Calculated properties

| compound | space group | system | method | remark | result |
|---|---|---|---|---|---|
| Gd2O2(CN2) | P-3m1 | - | r2SCAN meta-GGA | - | mean atomic volume 14.5 Å^3/atom |
| KEuCu2F8 | I422 | - | r2SCAN meta-GGA | - | saturation magnetisation μ_0M_s 0.56 T |
| ZnAuLa | Pnma | - | r2SCAN meta-GGA | - | optical absorption per unit volume of a small spherical particle in water between 400 and 700 nm 26 μm²/μm³; optical absorption per unit volume of a small spherical particle in water between 700 and 1350 nm 4.6 μm²/μm³ |
| Pu2NaK3O9 | P-3m1 | - | r2SCAN+U | - | energy above the ground-state hull 70 meV per atom; D_calc 5.60 g/cc |
| NpBa2Rb3S6 | C2/m | 237Np Mössbauer parameters | r2SCAN+rVV10 | - | Np IS vs. NpAl2 -19 mm/s |
| PuMn2O6 | Pnnm | - | r2SCAN+U | - | Mn 3d orbital occupancy per atom 4.9; mean energy of the filled manganese 3d states measured from the valence band edge -4.00 eV; Pu 6d orbital occupancy per atom 1.5; mean energy of the filled plutonium 6d states measured from the valence band edge -4.92 eV; Pu 5f orbital occupancy per atom 4.8; mean energy of the filled plutonium 5f states measured from the valence band edge -2.50 eV |
| IrY2Si3 | Fmmm | - | r2SCAN meta-GGA | - | mean imaginary part of the interband dielectric function from 800 to 2500 nm 21 |
| Y2Rh2Cu | Immm | - | r2SCAN meta-GGA | metallic, and in good metals electrons carry most of the heat | ratio of bulk modulus to shear modulus 3.40; speed of longitudinal sound waves 4.59 km s⁻¹; transverse elastic wave velocity v_t 2.11 km s⁻¹; mean sound speed 2.38 km s⁻¹; θ_D 264 K; minimal lattice thermal conductivity (k_min) 0.68 W/(m·K) |
| Pu2SrRb2O7 | I4/mmm | - | r2SCAN meta-GGA | - | mean atomic volume 17.4 Å^3/atom |
| Sc10PdAg3 | P63/mmc | - | r2SCAN meta-GGA | - | mean atomic volume 21.8 Å^3/atom |
| CaK3Cs3Br8 | R-3m | - | r2SCAN+rVV10 | - | E_f -2.06 eV per atom |
| Bi2Pt7CaP2 | I4/mmm | - | r2SCAN meta-GGA | - | Bi quadrupolar coupling magnitude 239 MHz; highest NQR transition frequency for Bi 39.9 MHz; electric field gradient V_zz at P -2.65 ×10²¹ V/m²; electric field gradient asymmetry η at the phosphorus nucleus 0.00 |
| AlZr2Ge | P2_1/m | - | r2SCAN meta-GGA | metallic, and in good metals electrons carry most of the heat | ratio of bulk modulus to shear modulus 1.65; speed of longitudinal sound waves 6.08 km s⁻¹; transverse elastic wave velocity v_t 3.52 km s⁻¹; mean sound speed 3.91 km s⁻¹; θ_D 434 K; minimal lattice thermal conductivity (k_min) 1.0 W/(m·K) |
| Y4Rh3Ag | P4/mmm | - | r2SCAN meta-GGA | - | real part of the dielectric function at 633 nm -5.9; imaginary relative permittivity (2nk) at 633 nm 8.7 |
| Mn5CoSe12 | C2/m | - | r2SCAN+rVV10 | - | plasma energy 1.85 eV; root-mean-square Fermi velocity 3.10 ×10⁵ m/s; ρλ 48.4 ×10⁻¹⁶ Ω m²; plasma frequency along the direction where it is lowest 1.41 eV; ħω_p (max) 2.03 eV; ρ_0λ along the best axis 39.1 ×10⁻¹⁶ Ω m² |
| praseodymium formate | R3m | - | HSE06 hybrid DFT | 4f levels left out | calculated minimum vertical gap between the valence and conduction bands 6.08 eV |
| Au2Ni4Ge7 | C2/m | - | r2SCAN meta-GGA | - | plasma energy 4.12 eV; root-mean-square Fermi velocity 5.95 ×10⁵ m/s; ρλ 19.0 ×10⁻¹⁶ Ω m²; plasma frequency along the direction where it is lowest 2.56 eV; ħω_p (max) 5.47 eV; ρ_0λ along the best axis 11.9 ×10⁻¹⁶ Ω m² |
| Sn2Al4Y3 | C2/m | - | r2SCAN meta-GGA | - | N_4d(E_F) of Y in states/(eV·Y atom) 0.60; N_3p(E_F) of Al in states/(eV·Al atom) 0.19; N_5s(E_F) of Sn in states/(eV·Sn atom) 0.026; N_5p(E_F) of Sn in states/(eV·Sn atom) 0.12 |
| Ca8In2Ga | C2/m | - | r2SCAN meta-GGA | - | C46 0.5 GPa |
| ReCa2Na3O6 | C2/m | - | r2SCAN meta-GGA | - | minimum Re–O interatomic distance 1.97 Å; minimum Ca–O interatomic distance 2.32 Å; minimum Na–O interatomic distance 2.36 Å |
| Mg2Au5Ga | Pbam | - | r2SCAN meta-GGA | - | worst-axis ρ_0λ 12.3 ×10⁻¹⁶ Ω m² |
| CaGaGe3 | P21/m | - | r2SCAN meta-GGA | - | C44 57.7 GPa; C55 33.5 GPa; C66 32.5 GPa; C15 3.3 GPa; C25 3.2 GPa; C35 -0.8 GPa |
| C5H7N3O4 | P-1 | - | r2SCAN+rVV10 shifted to the HSE06 gap | - | absorption threshold for vertical transitions at α = 1 μm⁻¹ 4.51 eV; calculated blueshift of the absorption onset from the bandgap 0.06 eV; absorption threshold for vertical transitions at α = 10 μm⁻¹ 4.67 eV; α_direct at λ = 589 nm 0.00 per μm; theoretical maximum power conversion efficiency of a 0.5 μm thick solar cell from direct absorption 0.0 % |
| Au4Ag2Ba3 | C2/m | - | r2SCAN meta-GGA | - | C44 18.3 GPa; C55 18.8 GPa; C66 18.5 GPa; C15 -9.3 GPa; C25 -12.9 GPa; C35 -9.7 GPa |